Computed values

AlB2-type ZrB2
functional: HSE06+D3
lattice constant a: 3.126 Å
lattice constant c: 3.483 Å
lab value: a = 3.17, c = 3.53 Å

CoPS3 in C2/m
functional: PBE+D3
volume: 16.9 Å³/atom